Experimentally, CdSe (P63mc) has an electron mobility of 650 cm²/(V s) (300 K, undoped), an electron mobility of 650 cm²/(V s) (298 K) and a hole mobility of 50 cm²/(V s) (300 K).
Q: What does PBEsol on HSE06 bands + SOC give for wurtzite CdSe [P63mc]?
A: The 300 K electron mobility averaged over x, y and z is 706.9 cm2/V·s, the μe,ab (300 K) is 698.2 cm2/V·s, the electron mobility along the c axis at 300 K is 724.2 cm2/V·s, the mean μe in the strained plane at 300 K is 711.2 cm2/V·s, the electron mobility perpendicular to the strained plane at 300 K is 698.2 cm2/V·s and the μp at 300 K (isotropic average) is 37.98 cm2/V·s.